Simulation summary

Q: What does r2SCAN+rVV10 give for neutral V<sub>N</sub> (next to 4 Ti and 2 Zr) in CrN<sub>4</sub>Ti<sub>2</sub>Zr in #123 (32-atom cell)?
A: The density of states within about 0.4 eV of the Fermi level is 0.393 states/eV per atom, the spin polarisation near the Fermi level is 7.29 % and the largest spin moment on one atom is 2.711 μB.

Q: What does PET-MAD-S 1.6 (machine-learned potential) give for gamma-Ge<sub>3</sub>N<sub>4</sub>?
A: The bulk modulus is 234 GPa.
In the lab, Ge3N4 (Fd-3m) shows a bulk modulus of 295 GPa (γ, spinel, equation of state).

Task: estimate the HSEsol result for neutral Zn<sub>Cd</sub> in a sheet of CdSe<sub>3</sub>Zn<sub>2</sub> (36-atom cell).
Answer: electron affinity 3.60 eV

Q: What does r²SCAN give for ordered Cd<sub>0.6</sub>Zn<sub>0.4</sub>Te in #8?
A: The hole mass (harmonic mean over directions) is 0.239 m_e.